Simulation summary

| formula | case | functional | remark | initial-state O 1s binding-energy shift (relative to its element's mean in the defect-free film) [eV] | initial-state O 1s binding-energy shift (relative to the same atom without the defect) [eV] |
|---|---|---|---|---|---|
| amorphous InGaZnO4 (cooled at 3 K/ps) | O atom (bonded to 2 Ga and 1 Zn; 2.69 Å from the defect) at interstitial H (charge -1; as a hydroxyl; nearest metals Ga at 2.4 Å, Zn at 2.5 Å, Zn at 2.6 Å, In at 2.7 Å and In at 2.8 Å) | DFT-r2SCAN | not checked against measurements; a learned potential made the glass; metals trap two of the electrons, and in HSE06 such forms are almost never as stable as charge +1; includes a lasting rearrangement of the glass; without the cell's charged background, about 0.2 eV higher per unit of positive charge; with the core hole its sign may differ | 0.06 | -0.38 |